Simulation summary

We ran AM05 on AlPtLi2 (space group F-43m) and found that its bulk elastic modulus is 91 GPa.